[PET-MAD-S 1.6 (machine-learned potential)] ordered Cs0.5Rb0.5W2O6 (No. 216) (remark: doubtful: the cell and its end members may not have kept one structure): ΔE_mix vs. Fd-3m CsW2O6 and Fd-3m RbW2O6 = 0.131 meV/atom